DFT results

## ScLi2Sb (P4/mmm)
DFT-PBEsol results
lowest zone-center optical phonon frequency (negative if imaginary): 114.0 cm^-1

## NiCuAg3 (Cm, no. 8)
DFT (r2SCAN) results
lowest zone-center optical phonon frequency (negative if imaginary): 98.16 cm^-1

## SnSi5 (I-4m2, no. 119)
DFT-PBEsol results
lowest zone-center optical phonon frequency (negative if imaginary): 79.67 cm^-1
average κL at 300 K: 38.02 W m⁻¹ K⁻¹
κph(300 K) perpendicular to the c axis: 44.33 W m⁻¹ K⁻¹
directionally averaged lattice thermal conductivity at 300 K without isotope scattering: 41.12 W m⁻¹ K⁻¹

## HfCu4Al (F-43m)
MACE-MPA-0 (machine-learned potential) results
lowest zone-center optical phonon frequency (negative if imaginary): 73.45 cm^-1

## SrAs3 (C2/m)
MACE-MPA-0 (machine-learned potential) results
lowest zone-center optical phonon frequency (negative if imaginary): 44.67 cm^-1

## Cu2GeTe3 (Imm2, no. 44), -2% (010) biaxial strain
DFT-PBEsol results
lowest zone-center optical phonon frequency (negative if imaginary): 42.53 cm^-1

## BAl3P3As (P3m1)
GFN1-xTB (tight binding) results
lowest zone-center optical phonon frequency (negative if imaginary): 55.55 cm^-1

## beta-Ga2O3 (C2/m), -2.4% biaxial strain in the (100) plane
DFT (r2SCAN) results
lowest zone-center optical phonon frequency (negative if imaginary): 104.1 cm^-1
direction-averaged optical dielectric constant: 3.733
zero-frequency electronic refractive index (directional average): 1.932
observed: unstrained Ga2O3 (C2/m): electronic permittivity = 3.7 (from n squared); unstrained Ga2O3 (β, C2/m): refractive index = 1.9 (approximate, near infrared)

## BaSrCu3O5 (Amm2)
SevenNet-0 (machine-learned potential) results
lowest zone-center optical phonon frequency (negative if imaginary): 28.48 cm^-1

## Cs4Sn3PbSb4 (P3m1, no. 156), -1.6% (10-10) biaxial strain
DFT (r2SCAN) results
lowest zone-center optical phonon frequency (negative if imaginary): 31.64 cm^-1

## BaNi2Ga2 (I4/mmm, no. 139)
DFT-PBEsol results
lowest zone-center optical phonon frequency (negative if imaginary): 105.5 cm^-1
e-ph resistivity at 300 K (I ∥ ab): 19.78 μΩ·cm
phonon-limited resistivity along the c axis at 300 K: 47.38 μΩ·cm
EPC constant λ: 0.555
mean free path of electrons at 300 K: 4.434 nm

## black P (Cmce, no. 64), -2.25% strain applied along the [100] axis
rVV10 results
lowest zone-center optical phonon frequency (negative if imaginary): 132.2 cm^-1